DFT results

| crystal | space group | system | method | K$_{0}$ [GPa] | experiment |
|---|---|---|---|---|---|
| B1 yttrium bismuthide | - | - | PBEsol | 59 | - |
| hcp Zn | P63/mmc | at 8 GPa | PBEsol | 121 | Zn (P63/mmc) at ambient pressure: bulk modulus = 59.8 GPa (300 K) |